Calculated properties

PET-OMat-S (machine-learned potential) predicts that MoGe2C3 (space group P3m1) has a minimum optical phonon frequency ω_min at the Γ point (imaginary modes negative) of 98.59 cm-1.

GGA-PBEsol predicts that PbSiS2Se2 (space group C2) has a Debye temperature ΘD from the average sound velocity of 150.8 K.

GGA-PBEsol gives Li2PbGeS4 (space group I-42m) (uniaxial [001] strain of -1.2%) an atomic volume of 20 Å^3/atom.

HSE gives Nb3Al5As (space group C2) a minimum optical phonon frequency ω_min at the Γ point (imaginary modes negative) of 94.04 cm-1.

GGA-PBEsol gives ordered Hf0.5Ti0.5Nb4 (space group Cmmm) (+4.5% biaxial strain in (010), no Poisson relaxation) a minimum optical phonon frequency ω_min at the Γ point (imaginary modes negative) of 17.93 cm-1.

HSE predicts that LaSeO3Cl (space group P2_1/m) has a density of 3.538 g/cm^3, an average distance from each atom to its closest neighbor of 1.988 Å, a cell parameter a of 5.711 Å, a length of lattice vector b of 7.345 Å, a cell length c of 6.758 Å and a lattice angle β of the conventional cell of 93.86 deg.

r2SCAN+SOC predicts that Sr2RuAlO6 (space group Fm-3m) (remark: not the ground state) has a highest spin moment of any atom of 1.957 μ_B and a highest atom-resolved orbital moment mL in absolute value of 0.026 μ_B.

N12 gives MgGeBi2 (space group I-42d) an atomic volume of 35 Å^3/atom.

GGA-PBEsol predicts that InGa3S4Te2 (space group Cm) has a static relative permittivity of 10.

SevenNet-l3i5 (machine-learned potential) gives NbPt2Ni (space group C2/m) a largest normal-mode wavenumber at the simulation cell's Brillouin-zone center of 208.2 cm-1.

GGA-PBEsol predicts that AuAg3 (space group Pmm2) has an electron-phonon mass enhancement parameter λ of 0.164 and an electronic MFP λe (T = 300 K) of 36.37 nm.

r²SCAN predicts that Li2BeZnSb2 (space group P-4m2) has a mean κ_lat (T = 300 K) of 5.317 W/(m·K), a 300 K lattice thermal conductivity (LTC) transverse to the c axis of 5.639 W/(m·K), a κph ∥ c at 300 K of 4.673 W/(m·K) and a κl,avg (300 K, no isotope scattering) of 5.417 W/(m·K).